formula	space group	case	method	result
ErHg3	P63/mmc	-	phonons alone in r²SCAN, at 300 K	electron mean free path λ at room temperature (r2SCAN) 5.7 nm
HfNbC$_{2}$	I4$_{1}$/amd	-	r2SCAN	atomic volume 11.8 Å³ per atom
KZnGa$_{3}$P$_{4}$	P3m1	-	r2SCAN	shear modulus μ 41 GPa; tensile modulus 102 GPa
Cs2Au	I4/mmm	(211) surface	r²SCAN+rVV10	work function Φ 1.90 eV
TiTaTe4	P2/m	(001) surface	r²SCAN+D4	work function Φ 4.67 eV
beryllium diphosphide	P2$_{1}$/c	-	TASK	calculated E$_{gap}$ 1.47 eV
γ-FeO(OH)	Cmc21	temperature: 300	Boltzmann equation in r²SCAN+rVV10	mean phonon Γ/ω (r2SCAN+vdW, 300 K) 2.6 %; relative coherence contribution to the lattice thermal conductivity at room temperature (BTE, r2SCAN) 2.57 %
Zn$_{8}$CrSn$_{3}$O$_{2}$N$_{10}$	Pc	-	r²SCAN with the gap of HSE06, with independent particles	optical constant k of the film at 193 nm 1.11; index of refraction of the film at 193 nm 2.16
ThSi2-type yttrium disilicide	-	-	r2SCAN	enthalpy of formation -0.57 eV/atom
alpha-germanium telluride	R3m	-	r²SCAN+rVV10	magnetic moment per atom 0.00 Bohr magnetons per atom
Rb$_{2}$HgZn$_{2}$GeTe$_{6}$	C2/c	temperature: 300	Boltzmann equation in PET-MAD, on a structure that the potential relaxed and DFT didn't	mean lattice thermal conductivity κ$_{L}$ at room temperature (BTE, machine learning potential) 0.31 W m-1 K-1; MLIP-BTE lattice thermal conductivity κ$_{L}$ in the best-conducting direction at room temperature 0.40 W m-1 K-1; Boltzmann-transport lattice thermal conductivity κ$_{l}$ along the poorest-conducting direction at room temperature from a machine-learned force field 0.21 W m-1 K-1; ratio of largest to smallest principal lattice thermal conductivity at room temperature from the phonon Boltzmann equation with a machine-learnt potential 1.89; average isotopically pure lattice thermal conductivity at room temperature (BTE, machine-learning potential) 0.31 W m-1 K-1; MLIP-predicted mean relative line width of the phonon modes at room temperature from the Peierls-Boltzmann equation 4.58 %
YAlF$_{6}$	Fm$\bar{3}$m	-	r2SCAN	magnetic moment per atom 0.00 Bohr magnetons per atom